Simulation summary

r²SCAN+rVV10 run on amorphous Si68Ge26P6 oxide (remark: a learned potential made the glass) finished: mass per unit volume = 2.657 g/cm3, elastic modulus = 59.7 GPa, mean coordination of the cations = 4.04, mean bond length = 1.650 Å, formation energy per atom (E_form) = -2.59 eV atom⁻¹
r²SCAN with HSE06's shift run on amorphous indium-germanium-tellurium (15 at.% In, 21 at.% Ge and 64 at.% Te) (remark: a learned potential made the glass; this method failed a lab check: Tauc gap, between like materials) finished: calculated optical band gap E_g from the Tauc plot = 0.562 eV
DFT-r2SCAN run on a-Si22.6Al17O39.9N20.5 (remark: a learned potential made the glass) finished: static dielectric constant = 7.53
r²SCAN with HSE06's shift run on a-Hf18.7Si14.7O66.7 (remark: a learned potential made the glass) finished: calculated optical band gap E_g from the Tauc plot = 5.88 eV, refractive index (633 nm) = 1.802
r²SCAN+rVV10 run on amorphous In56Ga44 oxide (remark: a learned potential made the glass) finished: mass per unit volume = 6.315 g/cm3, elastic modulus = 116 GPa, mean coordination of the cations = 5.24, mean bond length = 2.057 Å, formation energy per atom (E_form) = -1.88 eV atom⁻¹
r²SCAN with HSE06's shift run on a-Al23.4Ba15.5Mg5.3O55.8 (remark: a learned potential made the glass) finished: calculated optical band gap E_g from the Tauc plot = 4.99 eV, refractive index (633 nm) = 1.713
r²SCAN with HSE06's shift run on amorphous Ge22Se55Te23 (remark: a learned potential made the glass; this method failed a lab check: Tauc gap, between like materials) finished: calculated optical band gap E_g from the Tauc plot = 1.24 eV
r²SCAN with HSE06's shift run on a-Hf28.7Ba13.5O31.2N26.6 (remark: a learned potential made the glass) finished: calculated optical band gap E_g from the Tauc plot = 3.10 eV, refractive index (633 nm) = 2.264
r²SCAN with HSE06's shift run on amorphous In65Zn18Si17 oxide (remark: a learned potential made the glass) finished: refractive index (633 nm) = 1.992
r²SCAN+rVV10 run on a-In33Mg8.8O58.2 (remark: a learned potential made the glass) finished: mass per unit volume = 6.319 g/cm3, elastic modulus = 118 GPa, mean coordination of the cations = 5.44, mean bond length = 2.139 Å, formation energy per atom (E_form) = -1.97 eV atom⁻¹
r²SCAN with HSE06's shift run on amorphous arsenic-selenium (22 at.% As and 78 at.% Se) (remark: a learned potential made the glass; this method failed a lab check: Tauc gap, between like materials) finished: calculated optical band gap E_g from the Tauc plot = 1.56 eV
r²SCAN with HSE06's shift run on amorphous Al62Ca38 oxide (remark: a learned potential made the glass) finished: calculated optical band gap E_g from the Tauc plot = 5.35 eV, refractive index (633 nm) = 1.692